crystal & system & functional & remark & result \\
\hline
Si(100)-(2×1), with one H on each dimer atom, carrying the product of MoO2Br2 → MoOBr2(H)* + O* (with what it took from the surface in brackets) & reaction MoHOBr2* + H2 → MoH2Br2(OH)*, 1.18 nm² slab cell, gas phase at 10 Pa & transition-state theory on rev-vdW-DF2//r2SCAN+rVV10 & not checked against measurements; a higher saddle may lie on the way; with estimated vibrations & common logarithm of the forward reaction rate coefficient (per second, from the adsorbed state) at 250 °C -4.1 \\
amorphous Al$_{2}$O$_{3}$ surface with an OH density of 7.2 nm⁻² & reaction O-[C2H5]* + MoCl5 → O-MoCl4* + [C2H5]Cl at a full inhibitor layer of iodoethane (bound by EtI + H* → C2H5* + HI; 4.5 per nm²), less one molecule per cell,, 1.11 nm² slab cell, gas phase at 10 Pa & transition-state theory on rev-vdW-DF2//r2SCAN+rVV10 & not checked against measurements; one patch of a glass that a learned potential made; the slab has a lower form; with estimated vibrations & common logarithm of the forward reaction rate coefficient (per second, from the adsorbed state) at 400 °C 3.1 \\
clean ruthenium (0001) surface & reaction HfCp(NMe2)3 → Hf(C5H5)(NMe2)2* + NMe2* (HfCp(NMe2)3 = (cyclopentadienyl)tris(dimethylamido)hafnium) at a full inhibitor layer of butanal (bound by butanal → C4H7O* + ½ H2; 3.8 per nm²), 1.57 nm² slab cell, gas phase at 10 Pa & transition-state theory on optB88-vdW//r2SCAN+rVV10 & not checked against measurements; an unconfirmed saddle; with estimated vibrations & common logarithm of the forward reaction rate coefficient (per second, from the adsorbed state) at 250 °C -13.4 \\
amorphous Si3N4 with 4.3 NH2 and 4.3 NH per nm² & reaction Mo(PhEt)2 → Mo(PhEt)* + PhEt (Mo(PhEt)2 = bis(ethylbenzene)molybdenum) at a full inhibitor layer of acetylacetone (enol) (bound by Hacac + NH2* → C5H7O2* + NH3; 3.4 per nm²), 1.16 nm² cell, gas at 10 Pa & transition-state theory on optB88-vdW//r2SCAN+rVV10 & not checked against measurements; from a constrained structure, not a true saddle; its edge-sharing tetrahedra may be unusually reactive; one patch of a glass that a learned potential made; the slab has a lower form; with estimated vibrations & common logarithm of the forward reaction rate coefficient (per second, from the adsorbed state) at 250 °C -66.1 \\
amorphous HfO2 with 6.7 OH per nm² & reaction Ru(tmm)(CO)3 → Ru(tmm)(CO)2* + CO (Ru(tmm)(CO)3 = tricarbonyl(trimethylenemethane)ruthenium) at a full inhibitor layer of acetylacetone (enol) (bound by Hacac + OH* → C5H7O2* + H2O; 3.3 per nm²), 1.19 nm² cell, gas at 10 Pa & transition-state theory on HSE06-D3(BJ)//r2SCAN+rVV10 & not checked against measurements; from a constrained structure, not a true saddle; one patch of a glass that a learned potential made; with estimated vibrations & common logarithm of the forward reaction rate coefficient (per second, from the adsorbed state) at 250 °C -28.0 \\
amorphous SiO2 with 4.1 OH per nm² & reaction [C2H3O2]* + MoO2Br2 → Br* + [C2H3O2]MoO2Br at a full inhibitor layer of acetic acid (bound by AcOH + OH* → C2H3O2* + H2O; 3.4 per nm²), 1.45 nm² cell, gas at 10 Pa & transition-state theory on ωB97M-V//r2SCAN+rVV10 & not checked against measurements; a higher saddle may lie on the way; an unconfirmed saddle; one patch of a glass that a learned potential made; the slab has a lower form; with estimated vibrations & common logarithm of the forward reaction rate coefficient (per second, from the adsorbed state) at 400 °C -0.7 \\
clean copper (111) surface & reaction Ta(NMe2)5 → Ta(NMe2)4* + NMe2* (Ta(NMe2)5 = pentakis(dimethylamido)tantalum) at a full inhibitor layer of butanethiol (bound by BuSH → C4H9S* + ½ H2; 6.1 per nm²), less one molecule per cell,, 1.48 nm² slab cell, gas phase at 10 Pa & transition-state theory on optB88-vdW//r2SCAN+rVV10 & not checked against measurements; a surface atom is drawn up, over an unknown barrier; an unconfirmed saddle; with estimated vibrations & common logarithm of the forward reaction rate coefficient (per second, from the adsorbed state) at 250 °C -8.9 \\
bare W(110) & reaction MoCl5 → MoCl4* + Cl* at a full inhibitor layer of acetic acid (bound by AcOH → C2H3O2* + ½ H2; 7.4 per nm²), 1.48 nm² cell, gas at 10 Pa & transition-state theory on optB88-vdW//r2SCAN+rVV10 & not checked against measurements; each molecule is taken to wait as the bound ion; from a constrained structure, not a true saddle; the adsorbed precursor is ionized, so this holds only at about one per cell; the inhibitors move aside, over an unknown barrier; with estimated vibrations & common logarithm of the forward reaction rate coefficient (per second, from the adsorbed state) at 400 °C -20.6 \\
clean molybdenum (110) surface & reaction [C5H7O2]* + Mo(NtBu)2(NMe2)2 → NMe2* + [C5H7O2]Mo(NtBu)2(NMe2)* (Mo(NtBu)2(NMe2)2 = bis(tert-butylimido)bis(dimethylamido)molybdenum) at a full inhibitor layer of acetylacetone (enol) (bound by Hacac → C5H7O2* + ½ H2; 3.3 per nm²), less one molecule per cell,, 1.54 nm² slab cell, gas phase at 10 Pa & transition-state theory on optB88-vdW//r2SCAN+rVV10 & not checked against measurements; from a constrained structure, not a true saddle; with estimated vibrations & common logarithm of the forward reaction rate coefficient (per second, from the adsorbed state) at 250 °C -10.5 \\
amorphous MoO3 with 4.1 OH per nm² (a model of molybdenum's native oxide) & reaction C3H9Si* + H2 → C3H10Si + H* at a full inhibitor layer of (dimethylamino)trimethylsilane (bound by SiMe3(NMe2) + H* → SiC3H9* + C2H7N; 2.7 per nm²), 1.46 nm² cell, gas at 10 Pa & transition-state theory on optB88-vdW//r2SCAN+rVV10 & r2SCAN+rVV10 missed its lab check on layers' densities and losses; one patch of a glass that a learned potential made; with estimated vibrations & common logarithm of the forward reaction rate coefficient (per second, from the adsorbed state) at 250 °C -11.6 \\
Si0.5Ge0.5(100)-(2×1), with one Cl on each dimer atom & reaction SiHCl3 → SiHCl2* + Cl* (opening one of the surface's Si-Ge bonds), 1.22 nm² cell, gas at 10 Pa & transition-state theory on HSE06-D3(BJ)//r2SCAN+rVV10 & r2SCAN+rVV10 missed its lab check on sticking probabilities; a lower path may exist; one random arrangement of the alloy; with estimated vibrations & common logarithm of the forward reaction rate coefficient (per second, from the adsorbed state) at 250 °C -14.2 \\
hydroxylated monoclinic ZrO2(-111), with 4.5 bridging OH per nm² & reaction [C4H8O]H* + Hf(NMe2)4 → [C4H8O]Hf(NMe2)3* + HNMe2 (Hf(NMe2)4 = tetrakis(dimethylamido)hafnium) at a full inhibitor layer of butanal (bound by butanal + H* → C4H9O*; 3.0 per nm²), less one molecule per cell,, 1.33 nm² cell, gas at 10 Pa & transition-state theory on ωB97M-V//r2SCAN+rVV10 & not checked against measurements; an unconfirmed saddle; with estimated vibrations & common logarithm of the forward reaction rate coefficient (per second, from the adsorbed state) at 250 °C -2.0 \\
Cu2O(100) with 5.6 bridging OH per nm² (a model of copper's native oxide) & reaction O-H* + CoCp(CO)2 → O-Co(CO)2* + CpH (CoCp(CO)2 = dicarbonyl(cyclopentadienyl)cobalt), 1.43 nm² cell, gas at 10 Pa & transition-state theory on HSE06-D3(BJ)//r2SCAN+rVV10 & r2SCAN+rVV10 missed its lab check on sticking probabilities; its electronic state is in doubt; with estimated vibrations & common logarithm of the forward reaction rate coefficient (per second, from the adsorbed state) at 250 °C -5.1 \\
amorphous TiO2 with 4.1 OH per nm² & reaction TiCl4 → TiCl3* + Cl*, 1.46 nm² cell, gas at 10 Pa & transition-state theory on optB88-vdW//r2SCAN+rVV10 & r2SCAN+rVV10 missed its lab check on sticking probabilities; one patch of a glass that a learned potential made; the adsorbed molecule has a nearly broken bond; with estimated vibrations & common logarithm of the forward reaction rate coefficient (per second, from the adsorbed state) at 250 °C 8.7 \\
wurtzite CoO(0001) with 5.7 bridging OH per nm² (a model of cobalt's native oxide) & reaction MoCl5 → MoCl5* (between the inhibitors) at a full inhibitor layer of acetic acid (bound by AcOH + OH* → C2H3O2* + H2O; 5.7 per nm²), less one molecule per cell,, 1.40 nm² cell, gas at 10 Pa & transition-state theory on HSE06-D3(BJ)//r2SCAN+rVV10 & not checked against measurements; from a constrained structure, not a true saddle; its electronic state is in doubt; the top may be a constrained point on the way into the layer; with estimated vibrations & common logarithm of the forward reaction rate coefficient (per second, from the adsorbed state) at 400 °C 9.2 \\
amorphous Ta$_{2}$O$_{5}$ surface with an OH density of 4.7 nm⁻² & reaction O-H* + Hf(NMe2)4 → O-Hf(NMe2)3* + HNMe2 (Hf(NMe2)4 = tetrakis(dimethylamido)hafnium) at a full inhibitor layer of butanethiol (bound by BuSH + OH* → C4H9S* + H2O; 3.1 per nm²), 1.27 nm² slab cell, gas phase at 10 Pa & transition-state theory on optB88-vdW//r2SCAN+rVV10 & not checked against measurements; from a constrained structure, not a true saddle; one patch of a glass that a learned potential made; the slab has a lower form; with estimated vibrations & common logarithm of the forward reaction rate coefficient (per second, from the adsorbed state) at 250 °C 5.4 \\
disordered RuO2 layer on Ru(0001), with 3.8 OH per nm² (a model of ruthenium's native oxide) & reaction O-H* + Ru(tmm)(CO)3 → O-Ru(CO)3(tmm·H)* (Ru(tmm)(CO)3 = tricarbonyl(trimethylenemethane)ruthenium) at a full inhibitor layer of aniline (bound by aniline + OH* → C6H6N* + H2O; 3.8 per nm²), less one molecule per cell,, 1.57 nm² cell, gas at 10 Pa & transition-state theory on optB88-vdW//r2SCAN+rVV10 & not checked against measurements; its electronic state is in doubt; one patch of a glass that a learned potential made; with estimated vibrations & common logarithm of the forward reaction rate coefficient (per second, from the adsorbed state) at 250 °C -1.1 \\